Computed values

compound & symmetry & case & method & remark & result \\
\hline
Ru & P6$_{3}$/mmc, hexagonal & glide on (10$\bar{1}$0) with slip vector 1/3[$\bar{1}$2$\bar{1}$0], in-plane biaxial strain of +2% (positive = tensile) & PBEsol on r2SCAN geometries & not checked against measurements & unstable stacking energy, atoms relaxed only perpendicular to the fault plane 1365 mJ/m² \\
dissociative electron capture by gaseous Rh(SiH$_{3}$)(CO)$_{4}$ to form the Rh(CO)$_{4}$⁻ anion and neutral SiH$_{3}$ & - & - & B2GP-PLYP-D3(BJ)//ωB97X-D3(BJ) & not checked against measurements & thermochemical threshold at 0 K -0.25 eV \\
α-cristobalite SiO2(101) with 4.9 single silanols per nm² & - & band of the O-H stretch of weakly hydrogen-bonded OH bonded to Si (the lower in wavenumber of 2 such; one mode per cell) at the reacting site before the step Hf-O-H* + ZrCl4 → Hf-O-ZrCl3* + HCl (earlier: HfCl4 binds at O-H and loses Cl as HCl, then H2O replaces the grafted group's Cl with OH, releasing HCl (three times)), 1.6 nm² cell & r2SCAN+rVV10 & such values missed their lab check in r2SCAN+rVV10; rough for a hydrogen-bonded group & anharmonic wavenumber ν̃_anh (Morse approximation) 3484 cm⁻¹ \\
InGaZnO4 & P2/m & Ga on Zn's site next to a vacancy of In, Ga and Zn ordered in rows, charge -2, on the In site with 6 O at 2.15 to 2.21 Å & r2SCAN meta-GGA & - & O Bader charge averaged over 2 atoms located 3.3 Å from the center of the defect -1.28 e; In Bader charge averaged over 2 atoms located 3.6 Å from the center of the defect 1.94 e; O Bader charge averaged over 2 atoms located 4.0 Å from the center of the defect -1.29 e; In Bader charge averaged over 2 atoms located 4.4 Å from the center of the defect 1.94 e \\
gaseous Zr(OEt)2 & - & name: diethoxozirconium & B2GP-PLYP-D3(BJ)//ωB97X-D3(BJ) & a ground state's spin is unsure & triplet energy relative to the singlet (without ZPE) 0.03 eV \\
Mo & Im-3m & step along [001] on the (110) surface, unreconstructed, one layer high, from the vicinal (310) surface with terraces 4.4 Å wide & GGA-PBEsol & the same calculation in r2SCAN+rVV10 missed its lab check & step energy per repeat unit along the edge 648 meV; step energy per unit length 207.3 meV/Å \\
hydroxylated m-ZrO$_{2}$($\bar{1}$11) surface at a bridging OH coverage of 4.5 nm⁻² & - & band of the antisymmetric C-H stretch of CH3 bonded to Si (6 modes per cell) at the reacting site after the step O-H* + SiMe3(NMe2) → O-SiMe3* + HNMe2, 1.3 nm² surface cell & GGA-PBEsol & the product may have lower forms & mean internuclear distance r of the bonds taking part in the stretch 1.104 Å \\
(0001) surface of β-Si$_{3}$N$_{4}$ carrying 6.0 fluorine atoms and 6.0 NH groups per nm², following HF adsorption to a coverage of 4.0 nm⁻² & - & 1.50 nm² supercell & rev-vdW-DF2//r2SCAN+rVV10 & a rebuilt layer, which a real surface needn't reach & ΔV$_{vac}$ relative to the unmodified surface, referenced to the bulk-like potential in the slab interior 0.18 eV \\
the reaction NH3* → NH2* + H* on Al-terminated γ-TiAl(110) & - & - & r2SCAN+rVV10//rev-vdW-DF2 & not checked against measurements; the slab's lower magnetic state isn't used & reaction energy relative to isolated adsorbed species, without coadsorbate interactions -0.70 eV \\
gaseous AsOBr3 & - & name: tribromooxoarsenic & ωB97M-V//ωB97X-D3(BJ) & - & Br 4p AO contribution to the excess-electron MO (optimized anion) 63 %; As 4s AO contribution to the excess-electron MO (optimized anion) 22 %; O 2p AO contribution to the excess-electron MO (optimized anion) 7 %; As 4p AO contribution to the excess-electron MO (optimized anion) 6 %; r.m.s. radius of the attached electron's orbital in the geometry-optimised anion 2.5 Å \\
CH$_{3}$CHCH$_{2}$ adsorption on Si-terminated MnP-type RhSi(011), axes ordered b < a < c & - & - & rev-vdW-DF2 & this method missed its lab check on binding energies & Gibbs adsorption energy within the harmonic approximation at 200 °C and 10 Pa 0.39 eV; Gibbs adsorption energy within the harmonic approximation at 300 °C and 10 Pa 0.67 eV; Gibbs adsorption energy within the harmonic approximation at 400 °C and 10 Pa 0.94 eV \\
CH$_{2}$CH(CH)O adsorbed on the Ir(211) surface & - & - & rev-vdW-DF2 & this method missed its lab check & formation energy w.r.t. CH$_{4}$(g) + H$_{2}$O(g) + H$_{2}$(g) 2.40 eV \\